Computed values

## c-silicon, Zr interstitial (Zrᵢ), charge +2, spin 1, about C3v symmetry, nucleus: Si with 4 Si at 2.35 to 2.36 Å, 4.54 Å from the atom with the most spin, mean of 6 alike
DD-PBE0 on HSE06 geometries results
remark: the isotropic part lacks core polarization
A_iso(²⁹Si): -8.43 MHz
axial spin-dipolar term b of the ²⁹Si A-tensor (A∥ = a_iso + 2b): -0.20 MHz